DFT results

ZnMnSnF<sub>6</sub> (No. 163), (10-10) surface plane, outermost layer Zn (out of ZnMn), subsurface a half layer of F, a half layer of F, Mn (out of ZnMn) and Sn<sub>2</sub>F<sub>4</sub>, from the bulk band edges
functional: DFT-HSE06
electron affinity: 2.66 eV

Sr<sub>5</sub>Mo<sub>2</sub>N<sub>7</sub> (No. 2), (111) surface plane, outermost layer Sr, subsurface Sr and N, from the bulk band edges
functional: DFT-HSE06
remark: The ionisation energy lies outside the usual range, so it may be wrong
electron affinity: -0.12 eV

Sr<sub>2</sub>ZnO<sub>3</sub> (No. 62), (101) surface plane, outermost layer Sr, subsurface 2 O and Sr, from the bulk band edges
functional: DFT-HSE06
electron affinity: -0.94 eV

piemontite (Ca<sub>2</sub>MnAl<sub>2</sub>Si<sub>3</sub>O<sub>12</sub>(OH)), (001) surface plane, outermost layer a half layer of Al, subsurface CaO, from the bulk band edges
functional: r²SCAN+U
electron affinity: 3.94 eV

BaLa<sub>2</sub>MnS<sub>5</sub> (No. 140), (112) surface plane, outermost layer a half layer of Mn<sub>2</sub>S<sub>2</sub>, subsurface S, from the bulk band edges
functional: DFT-r2SCAN
electron affinity: 3.63 eV

Ba3YRu2O9 (P63/mmc), (10-10) surface, ending in half a plane of Ba2Y2 over O, from the bulk band edges
functional: DFT-r2SCAN
electron affinity: 1.60 eV

anti-Ruddlesden-Popper Sr<sub>4</sub>P<sub>2</sub>O, (101) surface plane, outermost layer a half layer of SrO, subsurface Sr, from the bulk band edges
functional: r²SCAN+rVV10
electron affinity: 1.02 eV

YIrO<sub>4</sub> (No. 14), (10-1) surface plane, outermost layer 2 O, subsurface O, from the bulk band edges
functional: DFT-r2SCAN
electron affinity: 5.78 eV

gamma-manganese(II) selenide, (11-20) surface plane, outermost layer MnSe, subsurface MnSe, from the bulk band edges
functional: DFT-HSE06
electron affinity: 3.32 eV

As<sub>5</sub>Te<sub>7</sub>I (No. 8), (10-1) surface plane, outermost layer I, subsurface Te, from the bulk band edges
functional: DFT-HSE06
electron affinity: 4.34 eV

CaSe2O5 (Pbca), (011) surface, ending in half a plane of O over half a plane of O and Se, from the bulk band edges
functional: DFT-HSE06
electron affinity: 2.19 eV

K<sub>3</sub>BAs<sub>2</sub> (No. 15), (110) surface plane, outermost layer As, subsurface K, from the bulk band edges
functional: r²SCAN+rVV10
electron affinity: 1.95 eV

CoHfF<sub>6</sub> (No. 166), (01-12) surface plane, outermost layer a half layer of F, subsurface CoHfF<sub>4</sub>, from the bulk band edges
functional: r²SCAN+U
electron affinity: 4.11 eV

scottyite (BaCu<sub>2</sub>Si<sub>2</sub>O<sub>7</sub>), (011) surface plane, outermost layer O, subsurface O and Si, from the bulk band edges
functional: DFT-HSE06
electron affinity: 3.30 eV

YTa<sub>3</sub>N<sub>6</sub> (No. 11), (10-1) surface plane, outermost layer N, subsurface Ta, from the bulk band edges
functional: DFT-HSE06
electron affinity: 4.21 eV

orthorhombic perovskite caesium calcium iodide, (010) surface plane, outermost layer CsI, subsurface I, from the bulk band edges
functional: r²SCAN+rVV10
electron affinity: 1.16 eV

CaNb2O6 (C2/m), (10-1) surface, ending in O over O and NbO, from the bulk band edges
functional: DFT-r2SCAN
electron affinity: 3.39 eV

CdZnTe<sub>2</sub> (No. 160), (01-18) surface plane, outermost layer CdZnTe, subsurface Te, from the bulk band edges
functional: DFT-HSE06
electron affinity: 3.81 eV

AgGaTeS (No. 9), (010) surface plane, outermost layer Ag, subsurface Te, from the bulk band edges
functional: r²SCAN+rVV10
electron affinity: 4.33 eV

MgSb2O6 (P42/mnm), (110) surface, ending in 3 O over Mg2Sb4O6, from the bulk band edges
functional: DFT-HSE06
electron affinity: 6.09 eV

Cd<sub>2</sub>SnSiP<sub>4</sub> (No. 82), (101) surface plane, outermost layer a half layer of P, subsurface Cd, P and Sn, from the bulk band edges
functional: DFT-r2SCAN
electron affinity: 3.44 eV

Na(H<sub>3</sub>PO<sub>4</sub>)(HSO<sub>4</sub>) (No. 4), (10-1) surface plane, outermost layer NaHO, subsurface O, from the bulk band edges
functional: r²SCAN+rVV10
electron affinity: 1.27 eV

BaCuTaSe<sub>4</sub> (No. 11), (102) surface plane, outermost layer Se (out of 3 Se), subsurface Cu, Ta, Ba, Se, 2 Se (out of 3 Se) and 3 Se, from the bulk band edges
functional: r²SCAN+rVV10
electron affinity: 3.74 eV

potassium hexafluoromanganate (K<sub>2</sub>MnF<sub>6</sub>) (No. 186), (11-20) surface plane, outermost layer 2 F, subsurface K<sub>2</sub>MnF<sub>2</sub>, from the bulk band edges
functional: DFT-HSE06
electron affinity: 4.55 eV

CaYCuSe<sub>2</sub>S (No. 63), (010) surface plane, outermost layer Ca, subsurface 2 Se, from the bulk band edges
functional: DFT-HSE06
electron affinity: 2.13 eV

NaBeAs (No. 194), (10-10) surface plane, outermost layer Be (out of BeAs), subsurface As (out of BeAs) and 2 Na, from the bulk band edges
functional: DFT-r2SCAN
electron affinity: 1.55 eV

PbSnS<sub>3</sub> (No. 62), (001) surface plane, outermost layer S, subsurface Pb, from the bulk band edges
functional: DFT-HSE06
electron affinity: 4.21 eV

Ag2Ga2Se3S (C2), (001) surface, ending in Se over Ga, from the bulk band edges
functional: DFT-HSE06
electron affinity: 4.56 eV

AuSc<sub>3</sub>O<sub>6</sub> (No. 2), (1-10) surface plane, outermost layer a half layer of O, subsurface O, from the bulk band edges
functional: DFT-HSE06
electron affinity: 4.51 eV

Ag<sub>2</sub>GaBSe<sub>4</sub> (No. 82), (101) surface plane, outermost layer Se, subsurface B, from the bulk band edges
functional: DFT-r2SCAN
electron affinity: 4.47 eV

GeAsTe<sub>3</sub> (No. 162), (10-12) surface plane, outermost layer Te, subsurface Te, GeAs, Te and Te, from the bulk band edges
functional: DFT-HSE06
electron affinity: 4.27 eV

La<sub>11</sub>Y<sub>5</sub>O<sub>24</sub> (No. 5), (110) surface plane, outermost layer La<sub>3</sub>O<sub>4</sub>, subsurface LaO<sub>2</sub>, from the bulk band edges
functional: DFT-HSE06
electron affinity: 0.06 eV